DFT results

Crystal; Symmetry; System; Functional; Remark; Result
trigonal yttrium orthoaluminate; P3m1; -3% biaxial strain in the (0001) plane; HSE; -; theoretical direct gap Eg,dir 5.124 eV
monoclinic ordered Zr₀.₅Ti₁.₅N₂O; Cm; -; GGA-PBEsol; -; volume per atom 11 Å³/atom
orthorhombic ordered Cs₀.₅Rb₀.₅I₀.₅Br₀.₅; Imm2; -; PET-MAD-S 1.6 (machine-learned potential); -; volume per atom 50 Å³/atom
trigonal YPd₂AgGa₂; P-3m1; -; PET-OMat-S (machine-learned potential); -; volume per atom 18 Å³/atom
CaIr2BP; I4mm; -; GGA-PBEsol; without LO-TO splitting; highest Γ-point phonon frequency 443 cm^-1
Ag2CuAl; Pmmm; -; PET-OMAD-S (machine-learned potential); -; "VRH shear modulus G 31.47 GPa; VRH-averaged elastic modulus E 86.61 GPa; Voigt-Reuss-Hill Poisson ratio ν_VRH 0.376; longitudinal wave velocity of the polycrystalline aggregate 4.306 km s⁻¹; aggregate shear-wave velocity VS 1.919 km s⁻¹; θD^el 262.1 K"
monoclinic ordered ZnS₀.₅Se₀.₂₅Te₀.₂₅; C2/m; -; HSE; -; density of electronic states g(E) within roughly 0.2 eV on either side of the Fermi level 0.099 states/eV per atom
monoclinic AgIn₂NiBiSb; C2; at 2 GPa; HSE; -; theoretical energy gap 0.0 eV
hexagonal Sc₆PtAl₂; P-62m; on the lattice of Hf6PtAl2; GGA-PBEsol; without LO-TO splitting; highest Γ-point phonon frequency 288 cm^-1
rhombohedral ordered Mg₀.₅Zn₀.₅PtO₃; R3; -; optB86b-vdW; -; mh* (harmonic average over directions) 1.897 mₑ
Ga3BN2P2; P-4m2; -; LDA; doubtful: the gap is so narrow that the bands may be inverted; conduction-band effective mass 0.17 mₑ
Be2SnGeAs4; I-4; +2% biaxial strain in the (001) plane; HSE; -; theoretical energy gap 1.3 eV
orthorhombic Ti₂Mo₂CN; Imm2; -; SG4; -; density of electronic states g(E) within roughly 0.2 eV on either side of the Fermi level 0.741 states/eV per atom
tetragonal AgZn₂GaTe₄; I-42m; -; PET-OMat-S (machine-learned potential); without LO-TO splitting; highest Γ-point phonon frequency 194 cm^-1
orthorhombic ordered Mg₀.₇₅Zn₀.₂₅O; Cmmm; -; SCAN0; -; theoretical energy gap 6.5 eV
Ag4CuAu3Sb4; I-42m; -; r²SCAN; without LO-TO splitting; highest Γ-point phonon frequency 155 cm^-1